First-principles data

Ag<sub>2</sub>SF [Imma]
functional: r²SCAN
elastic stiffness constant C<sub>12</sub>: 53.3 GPa

Na<sub>6</sub>AuBr<sub>8</sub> [I4/mmm], Au-197 Moessbauer spectrometry
functional: r2SCAN+rVV10
Mössbauer quadrupole splitting of gold: -0.35 mm/s
principal EFG component V<sub>zz</sub> at the Au site: -3.31 ×10²¹ V/m²
η<sub>Q</sub>(Au): 0.00

Sm2CoScO6 [P21/c], O vacancy, site 4e at 0.33 0.03 0.24
functional: HSE
remark: further charges may be stable; 4f levels left out
(+2/+1) CTL above the VBM: 1.95 eV
(+2/+1) CTL below the CBM: 2.36 eV

ReP<sub>3</sub> [Pnma]
functional: HSE06 with spin–orbit coupling
intrinsic a-axis thermopower at room temperature: -79 μV/K
intrinsic a-axis thermopower at 600 K: -52 μV/K
intrinsic a-axis thermopower at 900 K: -37 μV/K
intrinsic S<sub>bb</sub>(300 K): 320 μV/K
intrinsic S<sub>bb</sub>(600 K): -31 μV/K
intrinsic S<sub>bb</sub>(900 K): -117 μV/K

La<sub>8</sub>Ir<sub>3</sub>Au<sub>3</sub>N [R-3m]
functional: r²SCAN
principal EFG component V<sub>zz</sub> at the Ir site: 5.08 ×10²¹ V/m²
η<sub>Q</sub>(Ir): 0.35
absolute value of eQV_zz/h at the iridium nucleus: 100 MHz
highest nuclear quadrupole resonance frequency of iridium: 51.1 MHz
principal EFG component V<sub>zz</sub> at the Au site: -7.27 ×10²¹ V/m²
η<sub>Q</sub>(Au): 0.91

CuAgAu<sub>2</sub> [P4/mmm]
functional: r²SCAN
principal EFG component V<sub>zz</sub> at the Au site: 5.77 ×10²¹ V/m²
η<sub>Q</sub>(Au): 0.00
absolute value of eQV_zz/h at the gold nucleus: 76.3 MHz
highest nuclear quadrupole resonance frequency of gold: 38.2 MHz

brookite TiO<sub>2</sub>, oxygen interstitial
functional: r2SCAN with HSE06 band edges
remark: further charges may be stable
(+3/+2) CTL above the VBM: 0.95 eV

AgIr<sub>3</sub>O<sub>9</sub> [P2<sub>1</sub>/m]
functional: r²SCAN
principal EFG component V<sub>zz</sub> at the Ag site: 2.38 ×10²¹ V/m²
η<sub>Q</sub>(Ag): 0.03

AuGeSiP3 [Cm]
functional: r²SCAN
η<sub>Q</sub>(Si): 0.04

Fe2(HPO3)3 [P63/m], at 600 K
functional: r2SCAN+U
median relaxation time of heat-carrying phonons along the highest-κ direction: 3.5 ps

Sc<sub>2</sub>V<sub>2</sub>O<sub>7</sub> [C2/m]
functional: r2SCAN+U shifted to the HSE06 gap
index of refraction n for 589 nm light: 1.41

Sr2SnO4 [Cmce], Al on Sn's site, in the growth that favours it most
functional: r2SCAN with HSE06 band edges
remark: further charges may be stable
formation energy with the Fermi level at midgap: 0.27 eV

LaIrSn3 [Pmn21]
functional: r²SCAN
absolute value of eQV_zz/h at the iridium nucleus: 154 MHz
highest nuclear quadrupole resonance frequency of iridium: 84.4 MHz

antiperovskite Sc<sub>3</sub>PbB, mobile electrons
functional: HSE06 with spin–orbit coupling
Seebeck coefficient α for a doping density of 1e+18/cm³ at 600 K: 24 μV/K
Seebeck coefficient α for a doping density of 1e+19/cm³ at 600 K: 23 μV/K
Seebeck coefficient α for a doping density of 1e+20/cm³ at 600 K: 15 μV/K

Ba<sub>2</sub>Hg(BO<sub>3</sub>)<sub>2</sub> [C2/m]
functional: r²SCAN
principal EFG component V<sub>zz</sub> at the Hg site: 47.3 ×10²¹ V/m²
η<sub>Q</sub>(Hg): 0.25

Cmc21 Bi2GeO5(100) on I-42m Cu2CdSnS4(001)
functional: r2SCAN+rVV10 with HSE06 band edges
remark: this method missed its lab check
conduction band offset (Bi<sub>2</sub>GeO<sub>5</sub> relative to Cu<sub>2</sub>CdSnS<sub>4</sub>): -0.49 eV

ZnSnAsP [I2<sub>1</sub>2<sub>1</sub>2<sub>1</sub>], manganese dopant on a tin site, at the defect's most favorable μ limit
functional: r2SCAN with HSE06 band edges
remark: further charges may be stable
formation energy with the Fermi level at midgap: 1.20 eV

BaHfN<sub>2</sub> [P4/nmm], hydrogen in an interstitial position
functional: r2SCAN with HSE06 band edges
(+1/-1) CTL below the CBM: 0.39 eV

monoclinic ZrO<sub>2</sub>, zirconium–oxygen divacancy
functional: HSE
remark: v_Zr can rearrange into a lower defect
E<sub>bind</sub> (Fermi level at the conduction band minimum, positive means attraction): 0.24 eV

K<sub>2</sub>TcBr<sub>5</sub>Cl [I4mm]
functional: r2SCAN with spin–orbit coupling
orbital contribution to the Tc magnetic moment with spins oriented along the c axis: 0.033 μB
orbital moment μ<sub>L</sub> of Tc with magnetisation parallel to [1 −1 0]: 0.015 μB

Y2Fe3Al [P63/mmc]
functional: r2SCAN with spin–orbit coupling
orbital contribution to the Fe magnetic moment with spins oriented along the c axis: 0.056 μB
orbital magnetic moment of yttrium with spins along the a axis: -0.006 μB
orbital magnetic moment of iron with spins along the a axis: 0.053 μB

Ca<sub>3</sub>Al<sub>2</sub>Si<sub>3</sub>O<sub>12</sub> [Ia-3d], evaluated at temperature T = 300 K
functional: r²SCAN
κ<sub>L</sub>: 11 W/m·K
isotopically pure κ<sub>ph</sub>: 11 W/m·K
lattice thermal conductivity including grain-boundary scattering (100 nm grains): 6.2 W/m·K
lattice contribution to the thermal diffusivity: 4.0 mm²/s
C<sub>V</sub> per unit volume: 2.64 MJ/(m³ K)
heat-capacity-weighted anharmonic linewidth-to-frequency ratio in percent: 0.93
lab value: thermal conductivity = 5.61 W/(m K) (grossular, 298 K, natural)

Sr5Pd2Ge [I4/mcm]
functional: r²SCAN
principal EFG component V<sub>zz</sub> at the Pd site: -7.37 ×10²¹ V/m²
η<sub>Q</sub>(Pd): 0.14
absolute value of eQV_zz/h at the palladium nucleus: 118 MHz
highest nuclear quadrupole resonance frequency of palladium: 35.1 MHz
principal EFG component V<sub>zz</sub> at the Ge site: 1.52 ×10²¹ V/m²
η<sub>Q</sub>(Ge): 0.00

Y2Mo3O12 [Pba2], interstitial O, in the growth that favours it most
functional: r2SCAN with HSE06 band edges
charge-state +2 formation energy (E<sub>F</sub> at the VB maximum): 0.33 eV
charge-state +1 formation energy (E<sub>F</sub> at the VB maximum): 0.84 eV